GGA-PBEsol run on P at a Σ = 7 (321)[-111] symmetric tilt boundary in BCC W, 1 solute atom per 0.94 nm² (remark: the same calculation in r2SCAN missed its lab check) finished: segregation energy at the preferred site with respect to the substitutional position in bulk W (negative = exothermic) = -2.24 eV